Calculated properties

* In-doped 4H-SiC (P6₃mc, 0.781% of C sites substituted, 3.8×10²⁰ cm⁻³), periodic neutral impurity centers of 3m symmetry, hexagonal site with a first shell of 4 Si, pristine r2SCAN lattice vectors, non-SOC calculation: LAK on r2SCAN geometries (remark: not checked against measurements; another form is close in energy, and other methods may prefer it; one dopant per cell can't show mixed charge states) number of free carriers per dopant in the host's bands 0.00
* bare MgO(100), one impact of a neutral 15 eV Ar atom, incident along the normal, aimed at a point 0.1 Å from the middle of the widest gap between the top atoms, on a line that passes 1.40 Å from O at the top and 1.45 Å from Mg at the top, slab at 0 K, at the moment of the greatest force on the projectile: r2SCAN molecular dynamics (remark: the total energy wasn't well conserved; one trajectory, not a mean) kinetic energy of the projectile 4.79 eV
* AlN(10-10), with one OH on each top Al and one H on each top N, band of the bend of NH bonded to three Al (the higher in wavenumber of 2 such; one mode per cell) at the reacting site before the step O-H* + MoO2Cl2 → O-MoO2Cl* + HCl, 0.9 nm² cell: rev-vdW-DF2 (remark: not checked against measurements) infrared intensity (per cell, field normal to the surface) 0.0 km/mol
* amorphous Ga-Zn-O with Ga:Zn = 2:1, O atom (bonded to 3 Ga; to 2 Ga and 1 Zn without the defect; 2.40 Å from the defect) at an O vacancy (charge +2; the missing O was bonded to 2 Ga and 1 Zn; nearest metals Ga at 1.9 Å, Ga at 2.0 Å, Zn at 2.0 Å, Zn at 3.2 Å and Ga at 3.3 Å): r2SCAN (remark: such values missed their lab check; a learned potential made the glass; includes a lasting rearrangement of the glass) quadrupole coupling C_Q of ¹⁷O 4.28 MHz, field-gradient asymmetry η 0.66
* elementary step COOH* → CO2* + H* at the Hf/N-terminated (100) surface of HfN: r2SCAN+rVV10//rev-vdW-DF2 (remark: the same calculation in rev-vdW-DF2 missed its lab check) activation barrier from the adsorbed reactant 1.02 eV
* low-cristobalite SiO2(101) with 4.9 OCH3 per square nanometre, etch step (*O)3Si(OCH3) + HF(g) → (*O)3SiF + CH3OH(g) (HF replacing OCH3), A_cell = 1.63 nm²: r2SCAN+rVV10 Si-F distance at the transition state (a bond that the reaction forms) 2.01 Å, O-H distance at the transition state (a bond that the reaction forms) 1.08 Å, F-H distance at the transition state (a bond that the reaction breaks) 1.31 Å, Si-O distance at the transition state (a bond that the reaction breaks) 1.77 Å, lower bound on the transition state's imaginary frequency 368 cm-1
* clean InP(110), etch step CCl4(g) → CCl3 (near the surface, with no covalent bond to it) + Cl (on 1 In) (CCl4 breaking its C-Cl bond), 1.47 nm² slab cell: RPBE//r2SCAN+rVV10 (remark: not checked against measurements) adsorption energy before reaction (negative if bound) 0.33 eV, reaction energy (from the separated reactants to the product) 0.80 eV
* B adatom on Ru(10-10): transition-state theory on RPBE with PBEsol's prefactor (remark: the same calculation in r2SCAN+rVV10 missed its lab check on barriers; the slab's magnetism may be an artefact) rate per path of hopping in the easiest direction (25 °C) 0.93 s⁻¹, rate per path of hopping in the easiest direction (100 °C) 380 s⁻¹, rate per path of hopping in the easiest direction (250 °C) 350000 s⁻¹, rate per path of hopping in the easiest direction (400 °C) 1.6e+07 s⁻¹
* Cu2O (Pn-3m), N on O's site next to a vacancy of O, charge 0, Cs but nearly C2v symmetry, local vibrational mode: the 2nd highest of 3: r2SCAN (remark: its lab check passed, but had no case like this; a nearby empty level may soften the modes too much) harmonic wavenumber 696 cm-1, harmonic wavenumber (¹⁵N in place of ¹⁴N at the defect's N) 678 cm-1
* c-In2O3, Mo-on-In substitution (Mo_{In}), charge +2, spin 1/2, on the In site with 6 O at a mean 2.19 Å, about C2 symmetry, nucleus: In with 6 O at 2.14 to 2.42 Å, 3.43 Å from the atom with the most spin, mean of 2 alike: r2SCAN on HSE06 geometries quadrupole coupling eQVzz/h of ¹¹⁵In 205 MHz, net spin on the atom (in its Voronoi cell) 0.003 electrons
* isolated slab with 6 metal-atom layers built from bulk P21/c Hf0.5Zr0.5O2 in the (111) orientation, Hf and Zr in alternate planes, bare, doped with 1 Ge for Hf per 49 Å² cell, dopants in the middle layers: r2SCAN+rVV10 (remark: not checked against measurements) mean change on doping in the bond vectors of cation layer 1 (counted from the surface, mean of both faces) 0.04 Å, mean change on doping in the bond vectors of cation layer 2 (counted from the surface, mean of both faces) 0.07 Å, mean change on doping in the bond vectors of cation layer 3 (counted from the surface, mean of both faces) 0.18 Å
* hexagonal GaN, Al-on-Ga substitution complexed with a B-on-Ga substitution (Al_{Ga}–B_{Ga}), charge +1, Cs symmetry, local vibrational mode: the 5th highest of 10 found about its light atoms, in a phonon gap: r2SCAN (remark: its lab check passed, but had no case like this; further local modes may be missing) isotope shift of the harmonic wavenumber (¹⁰B in place of ¹¹B at the defect's B) 0.2 cm-1, isotope shift of the harmonic wavenumber (¹⁵N in place of ¹⁴N at an N 1.88 Å from the defect's Al) -4.9 cm-1
* NbAl3 (I4/mmm), D022, uniaxial [001] tension under a fixed hydrostatic pressure of 8 GPa, all other stress components relaxed, stress and strain taken as increments from the hydrostatic state: r2SCAN (remark: past the first instability in r2SCAN) transverse strain (perpendicular to the load and to [100], at 20% tensile strain) -1.8 %, transverse strain (perpendicular to the load and to [100], at 22.5% tensile strain) -2.0 %, transverse strain (perpendicular to the load and to [100], at 25% tensile strain) -2.1 %, transverse strain (perpendicular to the load and to [100], at 27.5% tensile strain) -2.3 %, transverse strain (perpendicular to the load and to [100], at 30% tensile strain) -2.4 %, transverse strain (perpendicular to the load and to [100], at 32.5% tensile strain) -2.5 %
* amorphous In-Zn-O with In:Zn = 2:1, O atom (bonded to 2 In and 2 Zn; 3.20 Å from the defect) at an O vacancy holding two H (charge 0; as two H on metals; the missing O was bonded to 4 In; nearest metals In at 2.1 Å, In at 2.3 Å, In at 2.4 Å, In at 2.8 Å and Zn at 3.7 Å): LAK on r2SCAN geometries (remark: such values missed their lab check; a learned potential made the glass) quadrupole coupling C_Q of ¹⁷O -1.93 MHz
* monoclinic HfO2, N-on-O substitution complexed with a Ta-on-Hf substitution (N_{O}–Ta_{Hf}), on O bonded to 4 Hf at 2.20 Å on average, magnetization 1 μB per cell at charge +1 and 0 μB per cell at charge 0, not the lowest-energy form at charge +1: HSE06 (remark: one charge is never the lowest (negative U)) mass-weighted displacement ΔQ between the charge states (+1/0) 3.18 amu^½ Å, largest displacement of an atom between the charge states (+1/0) 0.15 Å
* cubic ZnS, Mg-on-Zn substitution (Mg_{Zn}): HSE06 distance from the Mg atom to its nearest neighbour, S (charge 0) 2.38 Å, displacement of the Mg atom from the lattice site (charge 0) 0.01 Å
* wet-etch step in which HF and H3O⁺ in water jointly break the Si-O bond of the SiO2 cluster model Si(OH)3-OSi(OSiH3)3, associative route in 1 M pre-associated etchant with 3 extra explicit solvent waters: B3LYP-D4/C-PCM (remark: this method missed its lab check) Gibbs energy rise at 25 °C (between the two points that set ωB97M-V's barrier) 58.0 kJ/mol
* second transition state in the aqueous cleavage of the Ga-O bond of Ga(OH)2(H2O)-OGa(OH)2(H2O) (a cluster model of Ga2O3) by HO2⁻ (keeping its O-O bond), 3 further explicit waters, etchant at 1 mol/L, a path on which the metal first binds the new group; at this point: Ga-O breaks: ωB97M-V/SMD//B3LYP-D4 Ga-O Wiberg bond order (bond to the leaving group) 0.12, intrinsic atomic orbital charge on the central Ga 1.33 e, intrinsic atomic orbital charge on the leaving O -0.88 e
* water-induced Zn–S bond scission in aqueous Zn(OH)(H2O)2-SH (a molecular model of ZnS), hydrolytic cleavage in neat water with 3 additional explicit waters: ωB97M-V/SMD//B3LYP-D4 (remark: this method missed its lab check; the metal has fewer neighbors than in many solids, so may react far more easily than its film; the metal may hold too few waters; ωB97M-V's barriers on metals are below measured ones) Gibbs energy barrier at 25 °C (largest rise from the reactants or any minimum reached first) 62.6 kJ/mol, log10 of the Eyring rate per bond in s⁻¹ (25 °C, in pure water) 1.8
* clean InAs(110) surface, etch step Br2(g) → Br (on 1 As) + Br (on 1 In) (Br2 breaking its Br-Br bond), A_cell = 1.57 nm²: HSE06-D3(BJ)//r2SCAN+rVV10 (remark: not checked against measurements) adsorption energy before reaction (negative if bound) -0.84 eV, reaction energy (from the separated reactants to the product) -2.58 eV
* molybdenum (211) surface, bare before adsorption, with 1.0 × 10¹⁴ N atoms/cm² adsorbed, reaction NH3(g) → N(surface) + 3/2 H2(g), 0.97 nm² slab cell: rev-vdW-DF2//r2SCAN+rVV10 (remark: r2SCAN+rVV10 missed its lab check; r2SCAN+rVV10's magnetism here may be an artefact) mean reaction energy (from zero up to this coverage) -0.62 eV
* a single W adatom on two layers of pseudomorphic Ag on Pt(111): transition-state theory on r2SCAN+rVV10 with PBEsol's prefactor (remark: not checked against measurements; the slab's magnetism may be an artefact; the added element's arrangement is assumed; only a scale, as the barrier is under 3 kT) rate per path of hopping in the easiest direction (25 °C) 5.7e+11 s⁻¹, rate per path of hopping in the easiest direction (100 °C) 6.8e+11 s⁻¹, rate per path of hopping in the easiest direction (250 °C) 8.3e+11 s⁻¹, rate per path of hopping in the easiest direction (400 °C) 9.2e+11 s⁻¹
* WF6 adsorbate on a GaAs(100)-(2×2) slab ending in As dimers that each hold one H atom, intact molecule, surface coverage 0.78 nm^-2: r2SCAN+rVV10 (remark: not checked against measurements) adsorption energy (negative if bound) -0.40 eV
* Cr at the coincidence interface of Mo(110) with Si-terminated 3C-SiC(111), substituting on the most open Mo site, one solute atom per 0.84 nm², matched at 6:5 surface cells, rotated by 19.5°, SiC strained by 2.3% and 0.2%: r2SCAN (remark: not checked against measurements; an idealized interface, with no sites tried inside the SiC) segregation energy from a substitutional site in bulk Mo (negative if bound) -0.26 eV
* PtAl (P2_13), self-supporting film (orientation (100), thickness 0.73 nm), 6 atomic layers thick, Al/Pt termination on both sides, each cut 0.92 Å above the adjacent Al/Pt layer, ordered Cl adsorption on the top side at a coverage of 4.2 atoms/nm²: PBEsol on rescaled r2SCAN geometries density of states at the Fermi level (per atom of the conductor) 0.256 states/(eV atom)
* Al(CH3)2 on CH3O-covered, Al-terminated Al3Ta(110) (CH3O coverage 8.6 nm⁻²), slab cell with a surface area of 1.4 nm²: rev-vdW-DF2 (remark: the surface itself rearranges; the layer rearranges into a higher form than its reference, and a lower one may exist; an adsorbed state may be short-lived; the layer has a lower arrangement that the search missed) net Bader charge on the adsorbate 0.88 e, work function change on adsorption 0.25 eV, highest harmonic wavenumber of the adsorbate 3035 cm-1
* clean Cu(111) surface, Pt atom (in C8H13Pt; bonded to 7 C, and to 3 Cu of the surface) of the adsorbed product of the step Pt(MeCp)Me3 → Pt(MeCp)Me2* + Me*, adsorbate coverage of 1.14 per nm²: PBEsol ΔSCF on r2SCAN+rVV10 geometries (remark: not checked against measurements; the product may have lower forms; less sure for a transition metal in a compound) core-level Pt 4f7/2 binding-energy shift (relative to Pt bonded to 8 C in gaseous Pt(MeCp)Me3, after adding the adsorbate-free surface's work function) -1.38 eV
* bare (0001) face of beta-Si3N4, F atom (in BF2; bonded to B) of reacted BF3 (split into BF2 (on N and Si) and F (on Si)), adsorbate coverage of 0.67 per nm²: r2SCAN ΔSCF on r2SCAN+rVV10 geometries (remark: not checked against measurements; the surface is metastable, as it has a lower form; other products may be lower) core-level F 1s binding-energy shift (relative to F bonded to B in gaseous BF3) -1.02 eV, initial-state part of the F 1s shift (relative to F bonded to B in gaseous BF3) 0.76 eV, final-state (screening) part of the F 1s shift (relative to F bonded to B in gaseous BF3) -1.78 eV
* a single Ta adatom at a B step (with a triangular microfacet) of Os(0001): transition-state theory on RPBE with r2SCAN+rVV10's prefactor (remark: the same calculation in r2SCAN+rVV10 missed its lab check on barriers; the prefactor is assumed, and may be tenfold off) rate per path of descending the step by exchange (25 °C) 1.8e-06 s⁻¹, rate per path of descending the step by exchange (100 °C) 0.0078 s⁻¹, rate per path of descending the step by exchange (250 °C) 110 s⁻¹, rate per path of descending the step by exchange (400 °C) 22000 s⁻¹
* GaSb (F-43m) with 6.25% of the Sb atoms replaced by Si (1.1×10²¹ cm⁻³), periodic dopant array, charge state q = 0, cell fixed to the undoped r2SCAN+rVV10 lattice, no SOC: TASK on r2SCAN geometries (remark: not checked against measurements) number of free holes per dopant 1
* amorphous In-Ga-O with In:Ga = 1:1, In atom (bonded to 5 O at 2.07 to 2.18 Å), quenched sample no. 8, free of defects: HSE06 on r2SCAN geometries (remark: such values missed their lab check, which had only other elements; a learned potential made the glass) quadrupole coupling C_Q of ¹¹⁵In 143 MHz
* zinc-blende AlAs (F-43m), vacancy of As next to interstitial H, charge -1, Cs symmetry, atom: the defect's H, with 2 Al as neighbours: r2SCAN single-atom (Einstein) wavenumber (stiffest axis, with all other atoms held) 1702 cm-1, single-atom (Einstein) wavenumber (middle axis, with all other atoms held) 526 cm-1, single-atom (Einstein) wavenumber (softest axis, with all other atoms held) 492 cm-1